PET-MAD-S 1.6 (machine-learned potential) run on Al3Ga2As4Sb [Imm2, no. 44] finished: lowest zone-center optical phonon frequency (negative if imaginary) = 54.77 1/cm
HSE06+D3(BJ) run on NpO2F2 [R-3m], sheet, 2 layers finished: theoretical band gap = 3.57 eV
HSE12s run on CoRu2Sc3 [C2/m, no. 12], Fe_Ru center, substitution level 1/8 (remark: doubtful: the cells may be in different spin or electronic states, so their differences needn't come from the stated change) finished: mean density of states in a window of roughly ±0.4 eV centred on E_F = 0.489 states/eV per atom, net μ_spin per cell = 5.626 μ_B
DFT-HSE06 run on WTi3O8 [C2], N substituting for O (site 3 of 3), 1 in 24 (remark: doubtful: the cells may be in different spin or electronic states, so their differences needn't come from the stated change) finished: mean density of states in a window of roughly ±0.4 eV centred on E_F = 0.074 states/eV per atom, spin polarisation in the vicinity of the Fermi level = 68.50 %, net μ_spin per cell = 4.956 μ_B, largest atomic spin magnetic moment = 0.507 μ_B
DFT-PBEsol run on CuPSe [Pnma, no. 62], (001) surface plane, film thickness 8.0 Å finished: work function = 5.11 eV
DFT-HSE06 run on lonsdaleite Ge, Be_Ge center, 25% Be substitution finished: theoretical energy separation between the highest filled and lowest empty states = 0.000 eV
HISS run on YSeO3F [P2_1/m, no. 11], (010) surface plane, film thickness 10.5 Å finished: theoretical band gap = 6.07 eV
AM05+U run on CoMg2Li9O3 [P-3m1, no. 164] finished: magnetization M = 0.09 μB per atom
DFT (LDA) run on RhMg2 [Cmcm, no. 63], (110) surface plane, film thickness 12.4 Å finished: mean density of states in a window of roughly ±0.2 eV centred on E_F = 0.410 states/eV per atom
DFT-r2SCAN run on NiPt2Co [Pmm2, no. 25], (110) surface plane, film thickness 4.3 Å finished: mean NN distance = 2.511 Å, height difference between the highest and lowest nuclei in the film = 2.243 Å, separation of the closest pair of atoms = 2.461 Å
DFT-HSE06 run on TaSmNaKO5 [P4/nmm, no. 129], (100) surface plane, film thickness 5.7 Å finished: theoretical band gap = 4.09 eV
DFT (LDA) run on ZrCu2S3, free-standing 2D crystal finished: CBM depth below vacuum = 4.95 eV
DFT-HSE06 run on CoSc [Pm-3m, no. 221], (110) surface plane, film thickness 13.0 Å finished: largest atomic spin magnetic moment = 1.664 μ_B
DFT-PBEsol run on Al2AgV [P4/mmm, no. 123] finished: E_form = -0.16 eV per atom
DFT-PBEsol run on NbW2TiO8 [Pmmm, no. 47], V_W^{×} center (site 2 of 2), 36-atom supercell, elemental reference states finished: ΔE_f = -0.01 eV
DFT-PBEsol run on RhTi5 [P4/mmm, no. 123], W_Ti center (next to 1 Rh and 12 Ti), substitution level 1/20 finished: substitution energy = 0.12 eV